Calculated properties

GaScLi2Te4 (space group I-4); SCAN+rVV10; volume 31.5 Å³/atom
Ag2NaCl3 (space group I4/mmm); r2SCAN+D3(BJ); volume 20.9 Å³/atom
HgMg4S2Se3 (space group R3m); HSE06; volume 25.5 Å³/atom
In2AuPd (space group Fm-3m); PBEsol; volume 18.3 Å³/atom
GaAl3As3Sb (space group R3m); PET-OMAD-S (machine-learned potential); volume 24.3 Å³/atom
NbZrBa2O6 (space group Fm-3m), at 2 GPa; TM; volume 14.1 Å³/atom
IrPTe (space group P213); LDA; volume 18.1 Å³/atom
Pb2ZnMgAs4 (space group I-4); PET-OMat-S (machine-learned potential); volume 28.9 Å³/atom
TaTlF6 (space group Fm-3m); SevenNet-l3i5 (machine-learned potential); volume 26.3 Å³/atom
ReV2 (space group P-3m1); TM; volume 13.6 Å³/atom
MoTa3Ge2C2 (space group P3m1); HSE06; volume 13.8 Å³/atom
Pd3Pt2 (space group I4/mmm); HSE06; volume 14.9 Å³/atom